When substitutional Mg on the Na site in NaLuS2 (R-3m) is calculated with r²SCAN with HSE06 band edges (remark: further charges may be stable), the transition level above valence band (+1/0) is 3.23 eV and the transition level below conduction band (+1/0) is 0.05 eV.
When P on Cr's site in K3MnCrO8 (R3m) (in equilibrium with the phases into which the crystal would decompose) is calculated with r²SCAN with HSE06 band edges (remark: further charges may be stable), the formation energy with Fermi level at valence band top (charge 0) is 0.69 eV.
When substitutional Mg on the Hf site next to substitutional Zr on the Hf site in HfO2 (Pca21) is calculated with hybrid DFT (HSE06) (remark: the host may rearrange around Mg_Hf–Zr_Hf(+1)), the transition level above valence band (+1/0) is 0.71 eV and the transition level below conduction band (+1/0) is 5.37 eV.
We ran r²SCAN with HSE06 band edges on substitutional S on the N site in β-Si3N4 (site 2c at 1/3 2/3 0.25) and found that its zero phonon line (hole capture at charge -1) is 3.77 eV, its relaxation energy (hole capture at charge -1) is 1.15 eV, its mean phonon energy (hole capture at charge -1) is 72 meV, its classical barrier to nonradiative capture (hole capture at charge -1) is 1.50 eV, its emission peak if radiative (hole capture at charge -1) is 2.62 eV and its emission width at 300 K (hole capture at charge -1) is 0.72 eV.